First-principles data

Compound  Space group  System  Theory  Remark  Result
single Ru adatom at a densely packed step edge of Cu(100)  -  -  transition-state theory on RPBE with r2SCAN+rVV10's prefactor  the same calculation in r2SCAN+rVV10 missed its lab check on barriers; the adatom is metastable, as it's lower once it enters or rearranges the surface  single-path hop rate of a step-attached adatom along the step foot at 25 °C 650000 s⁻¹; single-path hop rate of a step-attached adatom along the step foot at 100 °C 1.4e+07 s⁻¹; single-path hop rate of a step-attached adatom along the step foot at 250 °C 4.9e+08 s⁻¹; single-path hop rate of a step-attached adatom along the step foot at 400 °C 3.5e+09 s⁻¹
CuAu-I ordered InGaAs2  -  tin dopant on an indium site (Sn_In), In and Ga in alternate (001) planes (the real alloy is mostly random), charge +1, atom: As with 2 Ga at 2.52 Å, 1 Sn at 2.62 Å and 1 In at 2.65 Å, 2.6 Å from the defect  HSE06 ΔSCF on r2SCAN geometries  such values missed their lab check; one k-point can split like atoms by about 0.3 eV  As 3d core-level binding energy shift from the defect-free crystal 0.52 eV
bare (001) face of TiSi2 in the C54 structure (Strukturbericht notation)  -  Hf(NO3)4 adsorbed, surface cell area 1.57 nm²  transition-state theory on optB88-vdW//r2SCAN+rVV10  not checked against measurements; a lower, reacted state exists; a structure isn't fully relaxed; includes a rearrangement of the surface; its electronic state is in doubt; the slab has a lower form  Arrhenius E_a for molecular desorption at 250 °C 3.93 eV; log10(k_des/s⁻¹) for molecular desorption at 150 °C -27.2; log10(k_des/s⁻¹) for molecular desorption at 250 °C -18.2; log10(k_des/s⁻¹) for molecular desorption at 350 °C -12.2; log10(k_des/s⁻¹) for molecular desorption at 450 °C -7.8
cubic Mo  Im-3m  [100] tensile test at a constant confining pressure of 8 GPa, other stresses relaxed, stress and strain measured from the hydrostatically compressed state  DFT (r2SCAN)  -  lateral strain ε_lat normal to the plane containing the load axis and [010] at 15% longitudinal tensile strain -4.3 %
free pair of neutral calcium and mercury atoms  -  b = 0 trajectory on the lowest electronic state found, as a function of relative translational energy  scalar-relativistic LDA  not checked against measurements  minimum interatomic separation R_min in a collision at 1000 eV 0.637 Å; minimum interatomic separation R_min in a collision at 3000 eV 0.4492 Å
dried amorphous SiO2 surface with strained, exposed Si and a free OH density of 1.4 nm⁻²  -  Hf atom (bonded to 4 F, and to 3 O of the surface) of intact adsorbed HfF4, adsorbate coverage of 0.69 per nm²  HSE06 ΔSCF on r2SCAN+rVV10 geometries  its lab check passed, but had no case like this; one small patch, and a learned potential made the glass; the surface is metastable, as it has a lower form; partly dissociated, with a bond stretched by over 18%; its calibration, in a metal, may not carry over; at best metastable, as a reacted form is lower; less sure for a transition metal in a compound  Hf 4f7/2 BE (vs. E_vac of the adsorbate-free surface, one-point calibration to experiment) 23.87 eV
monoclinic ZrO2  P21/c  fluorine interstitial defect (F_i), N↑ − N↓ equivalent to 1 μB at q = 0 and 0 μB at q = -1, higher-lying local minimum at q = -1  DFT (r2SCAN)  such values missed their lab check  effective phonon frequency ħΩ for charge state 0 in the 0/-1 configuration coordinate diagram 30 meV; Franck–Condon relaxation energy in charge state -1 after a vertical transition from charge state 0 1.65 eV; S (q = -1, from the q = 0 geometry) 44; effective phonon frequency ħΩ for charge state -1 in the 0/-1 configuration coordinate diagram 34 meV; emission bandwidth at 0 K for electron capture by a center of charge 0 0.63 eV
MgCl2(s)  R-3m  etch reaction MgCl2(s) + CH3CN(g) → MgCl2(CH3CN)(g)  HSE06-D3(BJ)//r2SCAN+rVV10  only r2SCAN+rVV10 has a lab check's verdict  overall reaction energy per atom removed 1.68 eV
low-density amorphous InGaZnO4 (5.24 g/cm³)  -  O atom (bonded to 1 Ga and 3 Zn; 2.78 Å from the defect) at an O vacancy (charge 0; the missing O was bonded to 1 Ga and 2 Zn; nearest metals Ga at 1.6 Å, Zn at 1.7 Å, Zn at 2.1 Å, Zn at 2.9 Å and Ga at 3.0 Å)  DFT (r2SCAN)  not checked against measurements; a learned potential made the glass; includes a lasting rearrangement of the glass; with the core hole its sign may differ  O 1s binding energy shift in the initial-state approximation, relative to the O mean in the pristine film 0.60 eV; initial-state O 1s core-level binding energy shift relative to the same atom in the defect-free structure 0.27 eV
(Zn, Hf)-codoped w-GaN with Zn on 4.17% and Hf on 4.17% of cation sites  -  zero stress, single Ga44Zn2Hf2N48 SQS, homogeneous polarization switching via the nonpolar h-BN-like phase  DFT (LDA)  the same calculation in r2SCAN+rVV10 missed its lab check; real films switch at far lower fields  intrinsic E_c from the steepest slope of the path (forward) 36.4 MV/cm; backward intrinsic coercive field (maximum-slope estimate from the switching path) 35.4 MV/cm
wurtzite GaN  P63mc  Fe on Ga's site next to interstitial H, charge 0, spin 2, about Cs symmetry, nucleus: Fe with 1 H at 1.87 Å and 3 N at 1.93 to 1.94 Å, part of the defect and with the most spin  PBEsol on HSE06 geometries  -  integrated spin magnetization in the atom's Voronoi volume 3.334 electrons
gaseous TiClBr2  -  name: dibromochlorotitanium  CCSD(T)//ωB97X-D3(BJ)  a large triples correction  vertical IP 8.81 eV
H* on Al-terminated RuAl(100) with CH3* preadsorbed at a coverage of 7.4 nm⁻²  -  supercell area of 1.07 nm²  rev-vdW-DF2  this method missed its lab check on clean surfaces  E_form (ref. H2(g)) -0.38 eV; adsorption energy relative to that on the clean surface (positive = destabilized) -0.19 eV
rutile TiO2 with 1 Ge for Ti in 8 formula units  -  (110) film at +2% biaxial strain, space group Cm, the ideal rutile cell's axes a ≤ b  DFT (LDA)  not checked against measurements; functionals disagree on whether it's polar; for one orientation of the dopants; undoped rutile TiO2 comes out much too soft; includes local shifts around the defects  polar displacement parallel to a averaged over titanium sites 0.016 Å; average b-axis polar displacement of titanium atoms 0.016 Å; mean polar off-centring of titanium along the c axis 0.031 Å
interstitial W in amorphous TaB2  -  seeded in the largest open-volume sites and relaxed, site-averaged  RPBE on r2SCAN geometries  the same calculation in r2SCAN missed its lab check; a learned potential made the glass; the glass settled further at some sites; other atoms move most in some hops; single hops understate the barrier to diffusion  smallest single-jump activation barrier 2.79 eV; solution energy at the saddle point of the lowest-barrier hop, relative to bulk W 3.30 eV
(Zn, Hf)-codoped w-AlN with Zn on 8.33% and Hf on 8.33% of cation sites  -  (0001) monodomain film, in-plane biaxial strain +1%, a single quasi-random Al40Zn4Hf4N48 configuration  DFT (PBEsol)  not checked against measurements  stress-form piezoelectric constant (e33) 2.09 C/m2; stress-form piezoelectric constant (e31) -0.64 C/m2; stress-form piezoelectric constant (e15) -0.26 C/m2; e31,f -1.52 C/m2
amorphous In-Zn oxide (In:Zn = 1:3)  -  O atom (neighbours In at 2.05 Å (which has 4 O), Zn at 2.12 Å (4 O), Zn at 2.14 Å (5 O), Zn at 2.19 Å (5 O); 2.74 Å from the defect) at an O vacancy (charge 0; the missing O was bonded to 1 In and 3 Zn; nearest metals In at 1.7 Å, Zn at 1.8 Å, Zn at 1.9 Å, Zn at 2.3 Å and Zn at 3.4 Å)  HSE06 on r2SCAN geometries  such values missed their lab check; a learned potential made the glass; the sign means little, as η is near 1  electric quadrupole coupling constant C_Q of the O-17 nucleus -3.35 MHz; quadrupole asymmetry parameter η 0.93
Al incorporated on an interfacial Sc lattice site in a commensurate Al3Sc(111)/Ru(0001) heterostructure  -  one antisite per 0.87 nm² of interface, 3:13 surface-cell match, rotation angle 16.1°, Ru under 2.7% and 2.7% in-plane strain  RPBE  the same calculation in r2SCAN missed its lab check; an idealized interface, with no sites tried inside the Ru; the conductor would break within itself first  change in work of separation per antisite atom from the Rice–Wang model, antisite on the Al3Sc fracture surface, negative for embrittlement 0.57 eV
SiClI(ads) on TaSi2(10-12) with Si termination  -  -  rev-vdW-DF2  some starts fell apart, so it may be short-lived  d_min(Si_ads-Si_surf) 2.41 Å; shortest adsorbate-to-substrate Si–Ta bond distance 2.52 Å; shortest adsorbate-to-substrate I–Ta bond distance 3.02 Å; Cl–Si bond length in the adsorbate 2.08 Å; Si–I bond length in the adsorbate 2.65 Å
gas-phase reaction ZnMe(NHMe) → ZnHMe + HN=CH2  -  -  transition-state theory on CCSD(T)//PBE0-D3(BJ)  not checked against measurements  log10 of the high-pressure-limit unimolecular rate constant k∞ in s⁻¹ at 200 °C -7.2; log10 of the high-pressure-limit unimolecular rate constant k∞ in s⁻¹ at 300 °C -3.7; log10 of the high-pressure-limit unimolecular rate constant k∞ in s⁻¹ at 400 °C -1.2
the gas-phase reaction TiCl4(NH3) → TiCl4 + NH3  -  -  ωB97M-V//PBE0-D3(BJ)  not checked against measurements  BDE_298 65.2 kJ/mol; reaction free energy at 298 K and 1 bar 24 kJ/mol; reaction free energy at 500 K and 1 bar -4 kJ/mol; reaction free energy at 700 K and 1 bar -31 kJ/mol
O vacancy with added 2 F near the interface of HfO2/SiO2 on Si0.75Ge0.25(001) strained to Si  -  on the amorphous SiO2 side, 0.1 Å from interface 1 between SiO2 and the top (001) face of Si0.75Ge0.25  DFT (r2SCAN)  one site in one model; not checked against measurements  total binding energy with respect to 2 isolated F atoms (positive = stable), with the charge state held at 0 9.78 eV; binding energy (positive if bound) relative to 2 free F atoms (Fermi level at the VBM of Si0.75Ge0.25) 9.78 eV; binding energy (positive if bound) relative to 2 free F atoms (Fermi level at mid-gap of Si0.75Ge0.25) 9.78 eV; binding energy (positive if bound) relative to 2 free F atoms (Fermi level at the CBM of Si0.75Ge0.25) 9.78 eV
phosphosilicate glass with one P to eight Si (modelled as Si32P4O74)  -  reaction Si-O + HF → Si-F + H-O of one molecule with one Si-O bond, at one 1.61 Å bond picked as typical, with the attacked Si bonded to 4 O, and the leaving O to 2 Si at an angle of 162° to the bond  PBE0-D3(BJ) on r2SCAN+rVV10 geometries  not checked against measurements; the glass is a bond-switching model  energy of the molecular precursor state relative to the gas-phase molecule plus the empty glass -0.63 eV
hydrogen-terminated silicon (111) with one Si-H bond per top-layer atom  -  etch step (*Si)GeH(OH)2 → *Si(OH) + GeH(OH)(g) (GeH(OH) leaving), cell area 1.15 nm²  HSE06-D3(BJ)//r2SCAN+rVV10  r2SCAN+rVV10 missed its lab check on barriers  E_a 1.26 eV; overall activation energy (maximum energy rise from any state to any later state, desorption included) 1.31 eV